Simulation summary

LaIrIn5 in P4/mmm by r2SCAN → mean CLTE (100 K) 10.3 ppm/K, mean CLTE (200 K) 12.2 ppm/K, mean CLTE (300 K) 12.6 ppm/K, mean CLTE (400 K) 12.8 ppm/K, mean CLTE (500 K) 12.9 ppm/K, mean CLTE (700 K) 13.0 ppm/K
ordered MgTe0.5Se0.5 in I-42d by r2SCAN+rVV10 → mean CLTE (100 K) 1.0 ppm/K, mean CLTE (200 K) 4.5 ppm/K, mean CLTE (300 K) 5.5 ppm/K, mean CLTE (400 K) 6.0 ppm/K, mean CLTE (500 K) 6.2 ppm/K, mean CLTE (700 K) 6.4 ppm/K
Sc4Ir7Si6 in Im-3m by r2SCAN → mean CLTE (1000 K) 8.4 ppm/K, mean CLTE (1300 K) 8.5 ppm/K
alpha-titanium in P6_3/mmc by r2SCAN → mean CLTE (1000 K) 8.3 ppm/K, mean CLTE (1300 K) 8.6 ppm/K
BaAgBi in P6_3/mmc by r2SCAN+rVV10 → mean CLTE (1000 K) 14.8 ppm/K
zinc monoselenide (ZnSe) by r2SCAN → mean CLTE (1000 K) 8.5 ppm/K, mean CLTE (1300 K) 8.5 ppm/K
Ni3PtSi4 in P21/m by r2SCAN → mean CLTE (100 K) 4.5 ppm/K, mean CLTE (200 K) 8.1 ppm/K, mean CLTE (300 K) 9.4 ppm/K, mean CLTE (400 K) 9.9 ppm/K, mean CLTE (500 K) 10.2 ppm/K, mean CLTE (700 K) 10.5 ppm/K
tetradymite-type Bi2Te2Se by r2SCAN+rVV10 → mean CLTE (1000 K) 13.5 ppm/K, mean CLTE (1300 K) 13.5 ppm/K
Hf6Pt7Al16 in Fm-3m by r2SCAN → mean CLTE (1000 K) 9.7 ppm/K, mean CLTE (1300 K) 9.7 ppm/K
A15 Mo3Ge in Pm-3n by r2SCAN → mean CLTE (100 K) 3.7 ppm/K, mean CLTE (200 K) 5.8 ppm/K, mean CLTE (300 K) 6.4 ppm/K, mean CLTE (400 K) 6.7 ppm/K, mean CLTE (500 K) 6.8 ppm/K, mean CLTE (700 K) 6.9 ppm/K
Nb3AsTe3 in P6_3/m by r2SCAN → mean CLTE (1000 K) 11.5 ppm/K
Mn3Pt in P-4m2 by r2SCAN → mean CLTE (100 K) 8.8 ppm/K, mean CLTE (200 K) 12.0 ppm/K, mean CLTE (300 K) 12.8 ppm/K, mean CLTE (400 K) 13.1 ppm/K, mean CLTE (500 K) 13.3 ppm/K, mean CLTE (700 K) 13.3 ppm/K
wurtzite CdS in P63mc by r2SCAN+rVV10 → mean CLTE (200 K) 1.9 ppm/K, mean CLTE (300 K) 2.9 ppm/K, mean CLTE (400 K) 3.3 ppm/K, mean CLTE (500 K) 3.5 ppm/K, mean CLTE (700 K) 3.6 ppm/K, mean CLTE (1000 K) 3.7 ppm/K; vs experiment: linear thermal expansion coefficient 4 10⁻⁶/K (wurtzite)
L12 MnPt3 in Pm-3m by r2SCAN → mean CLTE (100 K) 7.3 ppm/K, mean CLTE (200 K) 9.4 ppm/K, mean CLTE (300 K) 9.9 ppm/K, mean CLTE (400 K) 10.1 ppm/K, mean CLTE (500 K) 10.3 ppm/K, mean CLTE (700 K) 10.5 ppm/K
ordered GaSb0.75As0.25 in P-43m by r2SCAN+rVV10 → mean CLTE (1000 K) 7.4 ppm/K, mean CLTE (1300 K) 7.4 ppm/K
diamond (carbon) by r2SCAN → mean CLTE (1300 K) 4.6 ppm/K
Mn2Al3 in P4_132 by r2SCAN → mean CLTE (1000 K) 19.0 ppm/K
Ga3AlO6 in P-1 by r2SCAN → mean CLTE (1300 K) 7.3 ppm/K
Ti5Si3 in P63/mcm by r2SCAN → mean CLTE (100 K) 3.3 ppm/K, mean CLTE (200 K) 6.5 ppm/K, mean CLTE (300 K) 7.7 ppm/K, mean CLTE (400 K) 8.2 ppm/K, mean CLTE (500 K) 8.5 ppm/K, mean CLTE (700 K) 8.8 ppm/K; vs experiment: linear thermal expansion coefficient 11 10⁻⁶/K (D8_8, Mn5Si3 type)
MgIn2S4 in Fd-3m by r2SCAN → mean CLTE (1000 K) 9.7 ppm/K, mean CLTE (1300 K) 9.7 ppm/K
Sr3NiPtO6 in R-3c by r2SCAN+U → mean CLTE (1000 K) 14.1 ppm/K
CaFeO2 in P-421m by r2SCAN+U → mean CLTE (100 K) 2.9 ppm/K, mean CLTE (200 K) 6.7 ppm/K, mean CLTE (300 K) 8.4 ppm/K, mean CLTE (400 K) 9.2 ppm/K, mean CLTE (500 K) 9.6 ppm/K, mean CLTE (700 K) 10.1 ppm/K
monoclinic zirconium(IV) oxide in P2_1/c by r2SCAN → mean CLTE (100 K) 2.0 ppm/K, mean CLTE (200 K) 4.7 ppm/K, mean CLTE (300 K) 6.1 ppm/K, mean CLTE (400 K) 6.8 ppm/K, mean CLTE (500 K) 7.1 ppm/K, mean CLTE (700 K) 7.5 ppm/K; vs experiment: linear thermal expansion coefficient 7.56 10⁻⁶/K (monoclinic)
antiperovskite Sr3SnO by r2SCAN+rVV10 → mean CLTE (100 K) 10.7 ppm/K, mean CLTE (200 K) 13.7 ppm/K, mean CLTE (300 K) 14.6 ppm/K, mean CLTE (400 K) 15.0 ppm/K, mean CLTE (500 K) 15.1 ppm/K, mean CLTE (700 K) 15.3 ppm/K